Simulation summary

a-Sr0.6P0.4O1.6 gate dielectric on 4H-SiC by r2SCAN (remark: a learned potential made the glass) => density of the dielectric 3.59 g/cm^3, optical dielectric constant of the insulator 2.54
amorphous Zr0.7P0.3O2.15 on 4H-SiC by r2SCAN (remark: a learned potential made the glass) => density of the dielectric 4.00 g/cm^3, optical dielectric constant of the insulator 3.43